DFT results

orthorhombic potassium sodium lutetium fluoride KNaLuF5 (space group C2221) by r2SCAN+rVV10 → low-frequency dielectric constant 7.8
orthorhombic potassium palladium arsenide K2PdAs (space group Cmcm) by r2SCAN+rVV10 → current spin polarization (I_maj − I_min)/(I_maj + I_min) -25 %, v_F (rms) 3.55 10⁵ m/s, minimum plasma frequency over all directions 0.55 eV, resistivity–MFP product 46.0 10⁻¹⁶ Ω m², ρ_0λ along the optimal transport axis 18.2 10⁻¹⁶ Ω m², resistivity times electron mean free path along the axis where the product is largest 484.6 10⁻¹⁶ Ω m²
monoclinic Tl2Na2P2S6 (space group C2/m) by r2SCAN+rVV10 → E_form -0.74 eV per atom
cubic cesium lithium rhodium chloride Cs2LiRhCl6 (space group Fm-3m) by r2SCAN+rVV10 → density ρ 3.91 g/cc, formation energy ΔE_cp relative to the most competing phases 50 meV atom⁻¹, atomization energy per atom 3.46 eV per atom
trigonal lithium barium lutetium fluoride LiBaLuF6 (space group P312) by r²SCAN → average volume per atom 16.3 Å³ per atom
Sc2NCl2 (space group P-3m1) by r²SCAN → lowest principal resistivity ρ_min at 300 K (phonon scattering only) 26.98 μΩ·cm, maximum-to-minimum directional resistivity ratio 80.78, ρ_ph(77 K) from Ziman's formula with r2SCAN 2.62 μΩ·cm, phonon-limited (1/ρ)(dρ/dT) at T = 300 K from r2SCAN 0.44 % per K, Drude momentum relaxation time at T = 300 K calculated with r²SCAN 11.2 fs, Drude plasma frequency calculated with r2SCAN 3.29 eV
monoclinic silver iridium sulfide AgIr2S4 (space group P2/m) by r²SCAN → net magnetization 0.00 Bohr magnetons per atom
tetragonal Sc-W-Tc-Os compound ScWTcOs (space group P4/nmm) by phonons alone in r2SCAN, at 300 K → electron λ_mfp(300 K) 40.5 nm
rhombohedral potassium cadmium arsenide K4CdAs2 (space group R-3m) by r2SCAN+rVV10 (remark: without LO-TO splitting) → maximum zone-center phonon frequency (no LO-TO splitting) 261 1/cm
rhombohedral aluminum sulfide AlS (space group R3m) by r2SCAN+rVV10, averaged at 300 K → average hole effective mass 0.76 m_0
LiPSe3 (space group C2/m) by r²SCAN → average volume per atom 24.2 Å³ per atom
tetragonal Zr-Cu compound Zr3Cu2 (space group I4/mmm) by LDA → E_form -0.11 eV per atom